Crystal & Space group & Theory & Mixing energy relative to Ga$_{7}$N$_{3}$As$_{4}$ and Ga$_{7}$N$_{3}$Sb$_{4}$ in the R3 structure [meV atom⁻¹] \\
\hline
rhombohedral Ga$_{7}$N$_{3}$SbAs$_{3}$ & R3, No. 146 & PBEsol & 14.59 \\